{"formula": "CdHg3Mg2O6", "sg": "P1", "xc": "DFT-PBEsol", "energy of mixing from Hg2MgO3 and Cd2MgO3 in the Cmc21 structure [meV/atom]": -0.773}